DFT results

## ilmenite-type ZnTiO3 (R-3), Na_Ti defect, 1 in 8
r2SCAN+D3(BJ) results
calculated maximum bandgap in the neighbourhood of the Fermi energy: 2.578 eV
calculated E_LUMO − E_HOMO: 0.271 eV
measured: undoped ZnTiO3 (R-3): band gap 3.1 eV

## ordered AlAs0.25Sb0.75 (P3m1), neutral v_Sb defect (site 2 of 3), 72-atom cell
DFT-HSE06 results
remark: doubtful
calculated maximum bandgap in the neighbourhood of the Fermi energy: 0.536 eV
net spin magnetisation per cell: 1 μ_B

## Mg2Ni3O8 (C2/m), Cl_O defect (next to 1 Mg and 2 Ni), 1 in 16
DFT-PBEsol results
calculated maximum bandgap in the neighbourhood of the Fermi energy: 0.244 eV
calculated E_LUMO − E_HOMO: 0.000 eV

## ordered Ga0.875Al0.125Se0.625S0.375 (P3m1), In_Ga defect (site 4 of 7), 1 in 21
r2SCAN0 results
calculated maximum bandgap in the neighbourhood of the Fermi energy: 2.812 eV
calculated E_LUMO − E_HOMO: 2.812 eV